Calculated properties

With DFT-PBEsol, we obtain for a (10-10)-oriented 2H-InAs surface (d_slab = 3.7 Å) an ionization potential (IP) of 5.1 eV. As measured, InAs (F-43m) has an ionisation energy of 5.3 eV (photoemission threshold). With PBE+D3(BJ), we obtain for a (10-10)-oriented wurtzite MgSe surface (d_slab = 7.3 Å) an ionization potential (IP) of 6.3 eV. With DFT-PBE, we obtain for a (100)-oriented orthorhombic In2Ga3P5 surface (Imm2) (d_slab = 4.0 Å) an ionization potential (IP) of 5.6 eV. With PW91, we obtain for the (110) surface of anatase-type ZrO2 (I41/amd) (4.3 Å film) an ionization potential (IP) of 5.4 eV. Calculations on an isolated sheet of monoclinic In4Se3S (Cm) (1 ML) with HSE06@PBE (remark: doubtful) yield an ionization potential (IP) of 6.4 eV. With PBE+D3(BJ), we obtain for an isolated sheet of 1T-HfSe2 (1 ML) an ionization potential (IP) of 5.5 eV. Calculations on a (10-10)-oriented hexagonal InAlS3 surface (P6_3/mmc) (d_slab = 13.5 Å) with DFT-PBEsol yield an ionization potential (IP) of 5.5 eV. With DFT-PBEsol, we obtain for a (100)-oriented orthorhombic Pb2SSe surface (Pmn2_1) (d_slab = 8.6 Å) an ionization potential (IP) of 4.5 eV. Calculations on an isolated sheet of trigonal MoSeTe (P-3m1) (1 ML) with rev-vdW-DF2 (remark: doubtful) yield an ionization potential (IP) of 5.0 eV. With DFT-PBEsol, we obtain for substitutional cadmium on the aluminum site in a sheet of AlS (on 1 of 18 sublattice sites) (remark: doubtful) an ionization potential (IP) of 6.1 eV. Calculations on the (101) surface of Hf2N2O (I4/mmm) (11.2 Å film) with DFT-r2SCAN yield an ionization potential (IP) of 5.2 eV. With DFT-PBEsol, we obtain for a (010)-oriented orthorhombic Nb2AsP surface (Imm2) (d_slab = 3.4 Å) an ionization potential (IP) of 5.0 eV. With DFT-PBEsol, we obtain for the (11-20) surface of InGaP2 (P3m1) (6.0 Å film) an ionization potential (IP) of 5.5 eV. Calculations on a (100)-oriented monoclinic Te8S surface (C2) (d_slab = 3.7 Å) with DFT-PBEsol yield an ionization potential (IP) of 5.0 eV. With HSE06@PBE, we obtain for an isolated sheet of trigonal HfSSe (P3m1) (number of layers: 3) an ionization potential (IP) of 6.1 eV. Calculations on a (100)-oriented tetragonal Sr2ZrTiO6 surface (I4/m) (d_slab = 11.4 Å) with DFT-HSE06 yield an ionization potential (IP) of 7.0 eV. Calculations on an isolated sheet of monoclinic HfZrSe4 (C2/m) (number of layers: 3) with DFT-PBEsol yield an ionization potential (IP) of 5.4 eV. Calculations on an isolated sheet of Hf3TiSe8 with DFT-PBE yield an ionization potential (IP) of 5.4 eV. Calculations on a (001)-oriented monoclinic AlTaO4 surface (P2/c) (d_slab = 9.9 Å) with DFT-PBE yield an ionization potential (IP) of 6.8 eV. Calculations on a (111)-oriented diamond cubic Si surface (film thickness: 12.6 Å, termination: H) with DFT-HSE06 yield an ionization potential (IP) of 5.1 eV. With DFT-PBE, we obtain for a (11-20)-oriented w-AlN surface (d_slab = 7.8 Å) an ionization potential (IP) of 5.7 eV. In experiments on AlN (P63mc), the ionisation energy is 9.5 eV (air-exposed epitaxial film, unchanged after sputter and anneal, synchrotron ARUPS). With DFT (LDA), we obtain for an isolated sheet of CdI2-type HfS2 (number of layers: 3) an ionization potential (IP) of 6.4 eV. With DFT (LDA), we obtain for a (001)-oriented orthorhombic Pb3Se2Te surface (Immm) (d_slab = 19.8 Å) an ionization potential (IP) of 4.7 eV. Calculations on the (11-20) surface of In3GaAlP5 (R3m) (8.1 Å film) with LAK yield an ionization potential (IP) of 5.8 eV.